Simulation summary

compound & case & functional & remark & initial-state gallium 1s core-electron binding energy minus its mean value in the film without defects [eV] & Ga 1s binding energy shift in the initial-state approximation, relative to the same atom without the defect [eV] \\
\hline
amorphous phase of In-Ga-Zn-O with 2:3:1 cation stoichiometry & Ga atom (bonded to 5 O; 3.93 Å from the defect) (the higher in shift of 2 such) at an O vacancy holding one H (charge +1; as H on metal; the missing O was bonded to 2 Ga and 1 Zn; nearest metals Ga at 1.7 Å, Ga at 1.7 Å, Zn at 2.6 Å, Ga at 3.5 Å and Zn at 3.5 Å) & DFT (r2SCAN) & not checked against measurements; a learned potential made the glass; includes a lasting rearrangement of the glass; without the cell's charged background, about 0.2 eV higher per unit of positive charge; with the core hole its sign may differ & -0.22 & 0.20 \\
amorphous In-Ga-O with In:Ga = 1:5 & Ga atom (neighbours O at 1.87, 1.89, 1.96, 1.97 and 2.03 Å; nearest metal Ga at 2.97 Å; 3.92 Å from the defect) at an O vacancy (charge +2; the missing O was bonded to 3 Ga; nearest metals Ga at 2.1 Å, Ga at 2.4 Å, Ga at 3.0 Å, Ga at 3.1 Å and Ga at 3.6 Å) & DFT (r2SCAN) & not checked against measurements; a learned potential made the glass; includes a lasting rearrangement of the glass; without the cell's charged background, about 0.2 eV higher per unit of positive charge; with the core hole its sign may differ & -0.39 & -0.40 \\
amorphous Ga-Zn oxide (Ga:Zn = 5:1) & Ga atom (with a share of the trapped electrons; neighbours O at 1.89, 1.94 and 1.95 Å; nearest metal Ga at 2.49 Å; 2.39 Å from the defect) at interstitial H (charge -1; as a hydroxyl; nearest metals Ga at 2.4 Å, Ga at 2.5 Å, Ga at 2.6 Å, Ga at 2.6 Å and Ga at 2.9 Å) & DFT (r2SCAN) & not checked against measurements; a learned potential made the glass; metals trap two of the electrons; includes a lasting rearrangement of the glass; without the cell's charged background, about 0.2 eV higher per unit of positive charge; with the core hole its sign may differ & 0.25 & 0.19 \\
amorphous phase of In-Ga-Zn-O with 1:2:1 cation stoichiometry & Ga atom (bonded to 5 O; 3.79 Å from the defect) at interstitial H (charge -1; as H on metal; nearest metals Zn at 1.6 Å, Zn at 1.8 Å, Zn at 2.9 Å, In at 3.3 Å and Ga at 3.5 Å) & DFT (r2SCAN) & not checked against measurements; a learned potential made the glass; usually not the lowest form at this charge; includes a lasting rearrangement of the glass; without the cell's charged background, about 0.2 eV higher per unit of positive charge; with the core hole its sign may differ & 0.40 & -0.01 \\
amorphous In-Ga-O with In:Ga = 1:2 & Ga atom (bonded to 4 O; 3.86 Å from the defect) at an O vacancy (charge +2; the missing O was bonded to 1 In and 2 Ga; nearest metals Ga at 2.1 Å, In at 2.1 Å, Ga at 2.2 Å, Ga at 2.6 Å and Ga at 3.4 Å) & DFT (r2SCAN) & not checked against measurements; a learned potential made the glass; without the cell's charged background, about 0.2 eV higher per unit of positive charge; with the core hole its sign may differ & 0.04 & -0.06 \\